Sc$_{2}$NiAg (space group P4/mmm, #123) | PET-OMat-S (machine-learned potential) | C$_{44}$: 42.33 GPa | Hill-averaged Poisson ratio: 0.325 | speed of sound (longitudinal, polycrystalline): 4.786 km s⁻¹ | transverse acoustic velocity v$_{T}$ in polycrystalline form: 2.439 km s⁻¹ | Debye temperature derived from elastic moduli: 310.1 K
Na$_{2}$ScO$_{6}$I (space group R$\bar{3}$, #148) | MACE-MPA-0 (machine-learned potential) | C$_{44}$: 42.32 GPa | Hill-averaged Poisson ratio: 0.267 | speed of sound (longitudinal, polycrystalline): 6.371 km s⁻¹ | transverse acoustic velocity v$_{T}$ in polycrystalline form: 3.591 km s⁻¹ | Debye temperature derived from elastic moduli: 516.9 K
SnPt3Te8 (space group P-3m1) | MACE-MPA-0 (machine-learned potential) | C$_{44}$: 26.98 GPa | largest normal-mode wavenumber at the simulation cell's Brillouin-zone center: 153.6 cm⁻¹ | energy relative to the composition-weighted average of PtTe$_{2}$ and SnTe$_{2}$ in their P$\bar{3}$m1 forms: 7.241 meV atom⁻¹ | Hill-averaged Poisson ratio: 0.295 | speed of sound (longitudinal, polycrystalline): 3.123 km s⁻¹ | transverse acoustic velocity v$_{T}$ in polycrystalline form: 1.684 km s⁻¹
Zr6Fe7 (space group R-3m) | PET-OMat-S (machine-learned potential) | C$_{44}$: 42.56 GPa | Hill-averaged Poisson ratio: 0.314 | speed of sound (longitudinal, polycrystalline): 4.800 km s⁻¹ | transverse acoustic velocity v$_{T}$ in polycrystalline form: 2.499 km s⁻¹ | Debye temperature derived from elastic moduli: 331.5 K
SrCaGe (space group P$\bar{6}$2m, #189) | PET-MAD-S 1.6 (machine-learned potential) | C$_{44}$: 30.62 GPa | Hill-averaged Poisson ratio: 0.216 | speed of sound (longitudinal, polycrystalline): 4.288 km s⁻¹ | transverse acoustic velocity v$_{T}$ in polycrystalline form: 2.581 km s⁻¹ | Debye temperature derived from elastic moduli: 272.0 K
NiCo3Al2 (space group P4/mmm) | PET-OMat-S (machine-learned potential) | C$_{44}$: 142.3 GPa | Hill-averaged Poisson ratio: 0.293
TaCo$_{2}$Al$_{5}$ (space group I4/mmm, #139) | PET-OMat-S (machine-learned potential) | C$_{44}$: 101.7 GPa | Hill-averaged Poisson ratio: 0.228 | speed of sound (longitudinal, polycrystalline): 6.392 km s⁻¹ | transverse acoustic velocity v$_{T}$ in polycrystalline form: 3.793 km s⁻¹ | Debye temperature derived from elastic moduli: 520.4 K
Rb4SeTe (space group R-3m) | GGA-PBEsol | C$_{44}$: 6.79 GPa | Hill-averaged Poisson ratio: 0.311 | speed of sound (longitudinal, polycrystalline): 2.593 km s⁻¹ | transverse acoustic velocity v$_{T}$ in polycrystalline form: 1.359 km s⁻¹ | Debye temperature derived from elastic moduli: 126.5 K
MgZr$_{2}$Mo (space group P4/mmm, #123) | PET-MAD-S 1.6 (machine-learned potential) | C$_{44}$: 35.10 GPa | Hill-averaged Poisson ratio: 0.318 | speed of sound (longitudinal, polycrystalline): 4.272 km s⁻¹ | transverse acoustic velocity v$_{T}$ in polycrystalline form: 2.208 km s⁻¹ | Debye temperature derived from elastic moduli: 266.4 K
W8Mo (space group I4/mmm) | EAM (force field) | C$_{44}$: 154.2 GPa | Hill-averaged Poisson ratio: 0.282 | speed of sound (longitudinal, polycrystalline): 5.269 km s⁻¹ | transverse acoustic velocity v$_{T}$ in polycrystalline form: 2.904 km s⁻¹ | Debye temperature derived from elastic moduli: 383.4 K
Ba2Ga3Ge (space group P6/mmm) | MACE-MPA-0 (machine-learned potential) | C$_{44}$: 24.28 GPa | largest normal-mode wavenumber at the simulation cell's Brillouin-zone center: 193.4 cm⁻¹ | energy relative to the composition-weighted average of BaGa$_{2}$ and BaGe$_{2}$ in their P6/mmm forms: -45.33 meV atom⁻¹ | Hill-averaged Poisson ratio: 0.202 | speed of sound (longitudinal, polycrystalline): 3.583 km s⁻¹ | transverse acoustic velocity v$_{T}$ in polycrystalline form: 2.190 km s⁻¹
Ti$_{2}$WP$_{2}$ (space group P4/mbm, #127) | PET-OMAD-S (machine-learned potential) | C$_{44}$: 118.1 GPa | Hill-averaged Poisson ratio: 0.267 | speed of sound (longitudinal, polycrystalline): 6.202 km s⁻¹ | transverse acoustic velocity v$_{T}$ in polycrystalline form: 3.497 km s⁻¹ | Debye temperature derived from elastic moduli: 484.0 K
La2Pt3PdSn2 (space group P3m1) | MACE-MPA-0 (machine-learned potential) | C$_{44}$: 37.96 GPa | Hill-averaged Poisson ratio: 0.311 | speed of sound (longitudinal, polycrystalline): 3.606 km s⁻¹ | transverse acoustic velocity v$_{T}$ in polycrystalline form: 1.888 km s⁻¹ | Debye temperature derived from elastic moduli: 221.4 K
HfMoAs (space group P$\bar{6}$2m, #189) | PET-OMat-S (machine-learned potential) | C$_{44}$: 113.9 GPa | Hill-averaged Poisson ratio: 0.257 | speed of sound (longitudinal, polycrystalline): 5.305 km s⁻¹ | transverse acoustic velocity v$_{T}$ in polycrystalline form: 3.033 km s⁻¹ | Debye temperature derived from elastic moduli: 390.3 K
ordered Cd$_{0.8}$Hg$_{0.2}$Se (space group I$\bar{4}$m2, #119) | Stillinger-Weber (force field) | C$_{44}$: 32.61 GPa | Hill-averaged Poisson ratio: 0.273 | speed of sound (longitudinal, polycrystalline): 3.817 km s⁻¹ | transverse acoustic velocity v$_{T}$ in polycrystalline form: 2.132 km s⁻¹ | Debye temperature derived from elastic moduli: 233.4 K
AgIn$_{2}$SbTe$_{2}$ (space group I$\bar{4}$m2, #119) | r²SCAN | C$_{44}$: 21.21 GPa | Hill-averaged Poisson ratio: 0.330 | speed of sound (longitudinal, polycrystalline): 3.332 km s⁻¹ | transverse acoustic velocity v$_{T}$ in polycrystalline form: 1.680 km s⁻¹ | Debye temperature derived from elastic moduli: 172.3 K
SrYAu2Zn2 (space group C2/m) | SevenNet-l3i5 (machine-learned potential) | C$_{44}$: 11.10 GPa | Hill-averaged Poisson ratio: 0.357 | speed of sound (longitudinal, polycrystalline): 2.947 km s⁻¹ | transverse acoustic velocity v$_{T}$ in polycrystalline form: 1.388 km s⁻¹ | Debye temperature derived from elastic moduli: 162.3 K
YSiO (space group R-3m) | MACE-MPA-0 (machine-learned potential) | C$_{44}$: 56.08 GPa | Hill-averaged Poisson ratio: 0.263 | speed of sound (longitudinal, polycrystalline): 6.403 km s⁻¹ | transverse acoustic velocity v$_{T}$ in polycrystalline form: 3.632 km s⁻¹ | Debye temperature derived from elastic moduli: 465.1 K
1T-PtS2 (space group P-3m1) | LDA (remark: doubtful: it relaxed to a cell whose proportions differ from the given one's by over 8%) | C$_{44}$: 67.61 GPa | Hill-averaged Poisson ratio: 0.208
Mn$_{2}$Fe$_{5}$Al (space group I4/mmm, #139) | MACE-MPA-0 (machine-learned potential) | C$_{44}$: 136.0 GPa | Hill-averaged Poisson ratio: 0.282 | speed of sound (longitudinal, polycrystalline): 5.613 km s⁻¹ | transverse acoustic velocity v$_{T}$ in polycrystalline form: 3.091 km s⁻¹ | Debye temperature derived from elastic moduli: 454.7 K
Sc$_{3}$Ti$_{5}$N$_{8}$ (space group R$\bar{3}$m, #166) | PET-MAD-S 1.6 (machine-learned potential) | C$_{44}$: 184.8 GPa | Hill-averaged Poisson ratio: 0.220
RbLiCdSe$_{2}$ (space group I$\bar{4}$m2, #119) | GGA-PBEsol | C$_{44}$: 8.77 GPa | Hill-averaged Poisson ratio: 0.270 | speed of sound (longitudinal, polycrystalline): 3.021 km s⁻¹ | transverse acoustic velocity v$_{T}$ in polycrystalline form: 1.696 km s⁻¹ | Debye temperature derived from elastic moduli: 189.3 K
tetra-auricupride (AuCu) | EAM (force field) | C$_{44}$: 60.36 GPa | Hill-averaged Poisson ratio: 0.376 | speed of sound (longitudinal, polycrystalline): 3.348 km s⁻¹ | transverse acoustic velocity v$_{T}$ in polycrystalline form: 1.495 km s⁻¹ | Debye temperature derived from elastic moduli: 206.3 K
FrZnAs (space group P$\bar{6}$m2, #187) | GGA-PBEsol | C$_{44}$: 13.04 GPa | Hill-averaged Poisson ratio: 0.241 | speed of sound (longitudinal, polycrystalline): 3.042 km s⁻¹ | transverse acoustic velocity v$_{T}$ in polycrystalline form: 1.778 km s⁻¹ | Debye temperature derived from elastic moduli: 187.6 K
Hf6CuAs2 (space group P-62m) | PET-OMat-S (machine-learned potential) | C$_{44}$: 83.79 GPa | Hill-averaged Poisson ratio: 0.279 | speed of sound (longitudinal, polycrystalline): 4.237 km s⁻¹ | transverse acoustic velocity v$_{T}$ in polycrystalline form: 2.347 km s⁻¹ | Debye temperature derived from elastic moduli: 291.1 K
PtIn4Ga (space group P4/mmm) | MACE-MPA-0 (machine-learned potential) | C$_{44}$: 18.50 GPa | Hill-averaged Poisson ratio: 0.337 | speed of sound (longitudinal, polycrystalline): 3.046 km s⁻¹ | transverse acoustic velocity v$_{T}$ in polycrystalline form: 1.511 km s⁻¹ | Debye temperature derived from elastic moduli: 175.0 K
Mg$_{2}$GeSiAs$_{4}$ (space group I$\bar{4}$, #82) | MACE-MPA-0+D3(BJ) (machine-learned potential) | C$_{44}$: 34.43 GPa | largest normal-mode wavenumber at the simulation cell's Brillouin-zone center: 382.1 cm⁻¹ | Hill-averaged Poisson ratio: 0.353 | speed of sound (longitudinal, polycrystalline): 4.915 km s⁻¹ | transverse acoustic velocity v$_{T}$ in polycrystalline form: 2.343 km s⁻¹ | Debye temperature derived from elastic moduli: 272.6 K
Ag2CuSbTe4 (space group I-42m) | SevenNet-l3i5 (machine-learned potential) | C$_{44}$: 13.28 GPa | Hill-averaged Poisson ratio: 0.380 | speed of sound (longitudinal, polycrystalline): 2.868 km s⁻¹ | transverse acoustic velocity v$_{T}$ in polycrystalline form: 1.260 km s⁻¹ | Debye temperature derived from elastic moduli: 132.9 K
Pd$_{2}$CuIn (space group P3m1, #156) | PET-MAD-S 1.6 (machine-learned potential) | C$_{44}$: 52.97 GPa | Hill-averaged Poisson ratio: 0.368 | speed of sound (longitudinal, polycrystalline): 4.095 km s⁻¹ | transverse acoustic velocity v$_{T}$ in polycrystalline form: 1.871 km s⁻¹ | Debye temperature derived from elastic moduli: 249.4 K
MoRhPt (space group I4mm, #107) | MACE-MPA-0 (machine-learned potential) | C$_{44}$: 139.1 GPa | Hill-averaged Poisson ratio: 0.297 | speed of sound (longitudinal, polycrystalline): 5.410 km s⁻¹ | transverse acoustic velocity v$_{T}$ in polycrystalline form: 2.904 km s⁻¹ | Debye temperature derived from elastic moduli: 389.8 K
NiCu$_{2}$Al (space group P4/mmm, #123) | SevenNet-l3i5 (machine-learned potential) | C$_{44}$: 69.53 GPa | Hill-averaged Poisson ratio: 0.359
KHBr2 (space group I4/mcm) | PET-MAD-S 1.6 (machine-learned potential) | C$_{44}$: 5.94 GPa | Hill-averaged Poisson ratio: 0.256 | speed of sound (longitudinal, polycrystalline): 2.845 km s⁻¹ | transverse acoustic velocity v$_{T}$ in polycrystalline form: 1.631 km s⁻¹ | Debye temperature derived from elastic moduli: 178.2 K